the gas-phase dissociative electron attachment e⁻ + Sn(OH)(OiPr) → Sn(OiPr) + OH⁻; B2GP-PLYP-D3(BJ)//ωB97X-D3(BJ) (remark: not checked against measurements); thermochemical threshold E<sub>th</sub>(0 K) 2.34 eV
Zr(NEt2)4 adsorbed on hydroxylated α-Al2O3(0001), with 15.3 bridging OH per nm², coverage 0.73 per nm², intact; HSE06-D3//r2SCAN+rVV10 (remark: not checked against measurements); adsorption energy (negative if bound) -1.31 eV
coincidence interface of Rh(111) with N-terminated TiN(111), 16:13 heterointerface supercell, azimuthal angle 13.9°, misfit strain of -0.4% and -0.4% accommodated in TiN; RPBE (remark: not checked against measurements; an idealized interface); work of separation between the interfacial Rh layer and the rest of the Rh 3.56 J/m^2
dried amorphous SiO2, with strained, exposed Si and 1.4 free OH per nm², C atom (in C7H6O; bonded to H, O and C, and to O of the surface) of reacted benzaldehyde (inserted into a surface Si-O bond), coverage 0.69 per nm²; HSE06 ΔSCF on r2SCAN+rVV10 geometries (remark: not checked against measurements; one small patch, and a learned potential made the glass; the surface is metastable, as it has a lower form; other products may be lower); core-level C 1s binding-energy shift (relative to C bonded to H, O and C in gaseous benzaldehyde) 0.69 eV
pristine Mo(110), ordered monolayer of the thiol C4H10S (R-SH → RS* + ½ H2, R = butyl), areal density 4.09 nm⁻², 2-molecule supercell; rev-vdW-DF2 (remark: this kind of calculation missed its lab check; such changes were mostly too negative); Φ<sub>coated</sub> − Φ<sub>uncoated</sub> -1.94 eV
diamond (C), Sb substitutional, 1 × 10²⁰ cm⁻³ neutral defects, each with 1 unpaired spin; HSE06 (partly with r2SCAN force constants) + T-matrix and Boltzmann transport (remark: the same calculation in r2SCAN missed its lab check; leaves out scattering by the defect's spin or reorientation; rough, as its electronic state depends on the k-points; the force constants are rough); mean phonon-defect scattering rate at 4 THz (mass perturbation only) 6.2 ns⁻¹; mean phonon-defect scattering rate at 6 THz (mass perturbation only) 110 ns⁻¹; mean phonon-defect scattering rate at 8 THz (mass perturbation only) 950 ns⁻¹; mean phonon-defect scattering rate at 12 THz (mass perturbation only) 110 ns⁻¹; mean phonon-defect scattering rate at 16 THz (mass perturbation only) 61 ns⁻¹; mean phonon-defect scattering rate at 24 THz (mass perturbation only) 75 ns⁻¹
aqueous conversion of [Co(CH2N5)(H2O)5]²⁺ (octahedral, quintet, ligand bound by 1 ring N) to [Co(CH3N5)(OH)(H2O)4]²⁺ (octahedral, singlet, ligand bound by 1 ring N, protonated at ring N), balanced by liquid water; ligand, in any protonation state: 5-aminotetrazolate; r2SCAN-D4/SMD//B3LYP-D4 with no outer waters (remark: not checked against measurements; a ligand is largely a radical, so the oxidation state is only formal); standard Gibbs free energy change at 25 °C -20.7 kJ/mol
In-As bond breaking by HF<sub>2</sub>⁻(aq) in InAs modeled as an In(OH)<sub>2</sub>(H<sub>2</sub>O)-AsH<sub>2</sub> cluster, 3 additional explicit water molecules, 1 M etchant, pathway in which the metal first binds the incoming group; ωB97M-V/SMD//B3LYP-D4 (remark: this method missed its lab check; the metal has fewer neighbors than in many solids, so may react far more easily than its film; the metal may hold too few waters; ωB97M-V's barriers on metals are below measured ones); Δ‡G at 25 °C (greatest increase from the reactants or any preceding local minimum, counting those off the path) 98.1 kJ/mol; base-10 logarithm of the per-bond Eyring rate in s⁻¹ at 25 °C and an etchant concentration of 1 mol L⁻¹ -4.4
missing oxygen atom in amorphous In-Zn oxide with an In-to-Zn atomic ratio of 1:1, 162-atom cell, configuration 4; r2SCAN + transition-state theory (remark: a learned potential made the glass; not checked against measurements); log₁₀(D / cm² s⁻¹) in charge state +2 at 100 °C -19.0; log₁₀(D / cm² s⁻¹) in charge state +2 at 200 °C -15.2; log₁₀(D / cm² s⁻¹) in charge state +2 at 300 °C -12.8; log₁₀(D / cm² s⁻¹) in charge state +2 at 400 °C -11.2
pristine Co(0001), ordered monolayer of the alkyne C14H26 (R-C≡CH → RCC* + ½ H2, R = dodecyl); r2SCAN+rVV10 on rev-vdW-DF2 geometries (remark: not checked against measurements; a small difference, which magnifies errors); ΔE per added molecule (3.81 → 4.76 molecules/nm², ΔE < 0 favorable) -2.6 eV; ΔE per added molecule (4.76 → 5.44 molecules/nm², ΔE < 0 favorable) -2.4 eV
bare TiN(100) surface, reaction C4H9S* + H2O → BuSH + OH* at a full inhibitor layer of butanethiol (bound by BuSH → C4H9S* + ½ H2; 5.6 per nm²), surface cell area 1.78 nm², p = 10 Pa; transition-state theory on rev-vdW-DF2//r2SCAN+rVV10 (remark: r2SCAN+rVV10 missed its lab check on layers' densities and losses); log10 of the reverse rate constant in s⁻¹ at 250 °C 11.8; Arrhenius activation energy for desorption of the gaseous product at 250 °C 0.64 eV; lg(k<sub>des</sub>/s⁻¹) for gaseous product desorption, T = 250 °C 12.5; log10 of the reaction probability per impingement at T = 250 °C 0.0
θ-TaN (space group P-6m2, #187), vacancy-mediated O diffusion on the N sublattice, path: the lowest for long-range travel within one plane; r2SCAN meta-GGA (remark: a rival form or path lies close; a doubtful electronic state; not checked against measurements); lowest principal value of the elastic dipole difference, saddle point minus orientation-averaged ground state (positive = expansive) -0.1 eV; middle eigenvalue of ΔP = P<sub>saddle</sub> − ⟨P<sub>ground</sub> state⟩, with ⟨ ⟩ the average over orientations (positive for lattice expansion) 6.2 eV; maximum eigenvalue of the elastic dipole difference P<sub>saddle</sub> − ⟨P<sub>gs</sub>⟩, with ⟨ ⟩ the average over orientations (positive = expansive) 11.5 eV
YAl<sub>2</sub>Si<sub>2</sub> (space group P-3m1, #164), relaxed using the r2SCAN functional; HSE06 + Boltzmann transport with a constant mean free path (remark: the same calculation in r2SCAN missed its lab check; so anisotropic that a polycrystal's value can lie far from the mean); apparent carrier density 1/(e·abs(⟨R<sub>H</sub>⟩)) at 295 K 0.980 ×10²² cm⁻³; μ<sub>H</sub>(295 K) per nm of mean free path 3.59 cm² V⁻¹ s⁻¹
antipolar orthorhombic (Pbca) HfO2 with Zr on 75% of the cation sites, with the dopants filling adjacent cation planes in turn, normal to the polar phase's c axis, Zr<sub>24</sub>Hf<sub>8</sub>O<sub>64</sub> cell at its equilibrium lattice parameters; DFT (PBEsol) (remark: not checked against measurements); total energy difference with respect to the polar Pca2_1 polymorph -12.5 meV per formula unit
Al(C<sub>2</sub>H<sub>5</sub>)<sub>3</sub> on Al-terminated θ-CuAl<sub>2</sub>(001) with 6.2 preadsorbed C<sub>2</sub>H<sub>5</sub> per nm², surface cell area 1.46 nm²; optB88-vdW//rev-vdW-DF2 (remark: the same calculation in rev-vdW-DF2 missed its lab check on clean surfaces; the surface itself rearranges); adsorption energy E<sub>ads</sub> (negative = bound) -0.83 eV
CH<sub>3</sub>CH<sub>2</sub>C(O)CHCHCHCH* → CH<sub>3</sub>CHC(O)CHCHCHCH* + H* on Rh(111); rev-vdW-DF2 (remark: not checked against measurements); reaction energy for separately adsorbed reactants and products -0.42 eV
monoclinic ZrO2 (space group P21/c), Mo on Zr's site, net spin 1 μB at charge +1 and 2 μB at charge 0; HISS (remark: the host also self-traps holes; such barriers missed their lab check, and real ones can be far lower); hole capture barrier from Marcus theory (initial charge state 0) 0.75 eV
elementary step OSiO* → SiO* + O* on the Si-terminated (011) surface of IrSi (axes b < a < c); r2SCAN+rVV10//rev-vdW-DF2 (remark: the same calculation in rev-vdW-DF2 missed its lab check); activation barrier relative to the adsorbed reactant 1.47 eV
amorphous In-Zn oxide (In:Zn = 1:2), Zn atom (bonded to 4 O; 3.66 Å from the defect) at an O vacancy holding one H (charge +1; as H on metal; the missing O was bonded to 1 In and 2 Zn; nearest metals Zn at 1.9 Å, In at 2.0 Å, Zn at 2.0 Å, In at 3.2 Å and Zn at 3.3 Å); HSE06 on r2SCAN geometries (remark: such values missed their lab check; a learned potential made the glass); zinc-67 quadrupolar coupling C_Q 31.2 MHz
amorphous Si3N4 with 4.3 NH2 and 4.3 NH per nm², reaction Mo(CO)6 → Mo(CO)5* + CO at a full inhibitor layer of butanoic acid (bound by nPrCOOH + NH2* → C4H7O2* + NH3; 4.3 per nm²), 1.16 nm² cell; r2SCAN+rVV10 (remark: one patch of a glass that a learned potential made; the slab has a lower form); transition-state Bader charge of the reacting N atom -1.92 e; transition-state Bader charge of the reacting Mo atom 1.44 e; transition-state Bader charge of the reacting C atom 1.19 e
non-crystalline InGaZnO<sub>4</sub>, In atom (bonded to 4 O; 2.61 Å from the defect) at interstitial H (charge +1; as a hydroxyl; nearest metals In at 2.4 Å, Zn at 2.5 Å, Zn at 2.6 Å, In at 2.6 Å and Ga at 2.7 Å); LAK on r2SCAN geometries (remark: such values missed their lab check, which had only other elements; a learned potential made the glass); nuclear quadrupole interaction constant C_Q(¹¹⁵In) -173 MHz
Sc-doped layered hexagonal AlN (41.7% of cation sites, layers held flat), wz (0001) in-plane lattice, ε<sub>∥</sub> = 0%, 1 SQS, Al<sub>28</sub>Sc<sub>20</sub>N<sub>48</sub>; DFT (PBEsol) (remark: not checked against measurements); cell parameter a 3.318 Å; c-axis length 4.453 Å
the gas-phase ion-pair formation e⁻ + GeOF2 → GeOF⁺ + F⁻ + e⁻; PBE0-D3(BJ)//ωB97X-D3(BJ) (remark: not checked against measurements); thermochemical threshold E<sub>th</sub>(0 K) 11.49 eV
the gas-phase ion-pair formation e⁻ + RhCp(C2H4) → RhCp⁻ + C2H4⁺ + e⁻; B2GP-PLYP-D3(BJ)//ωB97X-D3(BJ) (remark: not checked against measurements); thermochemical threshold E<sub>th</sub>(0 K) 11.78 eV
the gas-phase ion-pair formation e⁻ + MoSCl → MoCl⁺ + S⁻ + e⁻; ωB97M-V//ωB97X-D3(BJ) (remark: not checked against measurements; unsure, as CCSD(T) disagrees); thermochemical threshold E<sub>th</sub>(0 K) 10.11 eV
vapor-phase ligand metathesis of MoF<sub>6</sub> with Al(C<sub>2</sub>H<sub>5</sub>)<sub>3</sub> giving Mo(C<sub>2</sub>H<sub>5</sub>)F<sub>5</sub> and Al(C<sub>2</sub>H<sub>5</sub>)<sub>2</sub>F; ωB97X-D3(BJ); r(Mo–F) of the reacting bond in the first reactant 1.82 Å; MBO(Mo–F) for the reacting bond in the first reactant 0.97; Hirshfeld charge of Mo in the first reactant 1.15 e; Al–C interatomic distance for the bond undergoing reaction in the second reactant 1.96 Å; Mayer bond order (MBO) of the reactive Al–C bond in the second reactant 1.03; Hirshfeld charge of the aluminum atom in the second reactant 0.57 e
gaseous SiH2(SMe)⁺, cation of: dihydrido(methanethiolato)silicon; ωB97M-V//ωB97X-D3(BJ); multiplicity of the electronic ground state 1
the aqueous equilibrium [TaO(OH)4(H2O)]⁻ + C2H5NO2 ⇌ [TaO(C2H4NO2)(OH)3]⁻ + 2 H2O, ligand, in any protonation state: glycinate; DLPNO-CCSD(T)/CBS//B3LYP-D4 plus ωB97M-V/SMD solvation with no outer waters (remark: not checked against measurements, and ωB97M-V/SMD's mean absolute error on binding constants is 8.1 log units); logarithmic equilibrium constant log K at 25 °C 7.3
single Mo adatom on the Cu(111) surface whose outermost layer is one-quarter Ga; RPBE (remark: not checked against measurements; the added element's arrangement is assumed); lowest-barrier direction's hop activation energy 0.087 eV
(21-30)-plane 180° domain wall of wz-AgI, stepped IDB* (a kink each 2½ cells), propagating through movement of those kinks, under +3% c-plane biaxial strain; DFT (PBEsol) (remark: not checked against measurements); domain wall energy per unit area 33.8 mJ/m²; ΔE‡ for a one-step displacement of the whole domain wall, per wall area 19.8 mJ/m²; change in polarization across the domain wall 39.2 μC/cm2
gas-phase dissociative ionization e⁻ + ZnMe(dmae) → ZnMe⁺ + dmae + 2 e⁻, dmae: 2-dimethylaminoethoxo; PBE0-D3(BJ)//ωB97X-D3(BJ) (remark: not checked against measurements); thermochemical threshold E<sub>th</sub>(0 K) 11.23 eV
transition state of the gas-phase ligand exchange SiHCl3 + Al(N(CH3)2)3 → SiCl3N(CH3)2 + AlH(N(CH3)2)2, on the S = 0 spin surface; ωB97X-D3(BJ); imaginary frequency magnitude 129 cm^-1; d(Si–Al) of the additional bond between the reactants 3.01 Å; Si–Al Mayer BO (additional inter-reactant bond) 0.12; sum of Hirshfeld atomic charges Σq over the fragment from reactant 1 0.00 e